First-principles data

Task: estimate the HSE06+D3(BJ) result for a singly coordinated O bonded to one Hf near the a-HfO2/monolayer WS2 interface (2.0 Å into the amorphous HfO2 from interface 1) (remark: one site in one model; a metastable level; this method missed its lab check).
Answer: E(+1/0) − Ev, 1L-WS2 0.47 eV, transition level below conduction band of monolayer WS2 (+1/0) 1.59 eV, +1/0 CTL referenced to the VBM of amorphous HfO2 1.75 eV, depth of the (+1/0) defect level below the conduction band edge of amorphous HfO2 3.81 eV, E(0/-1) − Ev, 1L-WS2 0.41 eV and transition level below conduction band of monolayer WS2 (0/-1) 1.66 eV